First-principles data

Task: estimate the DD-PBE0 + transition-state theory with r2SCAN prefactors result for H_i defect in amorphous In-Si oxide, cation ratio In:Si = 14:1 (152-atom supercell, sample 2) (remark: a learned potential made the glass; the activation energy is too high, to judge by measurements on In-Ga-Zn oxides).
Answer: log₁₀(D / cm² s⁻¹) in charge state +1 at 100 °C -16.7, log₁₀(D / cm² s⁻¹) in charge state +1 at 200 °C -13.7, log₁₀(D / cm² s⁻¹) in charge state +1 at 300 °C -11.6 and log₁₀(D / cm² s⁻¹) in charge state +1 at 400 °C -10.2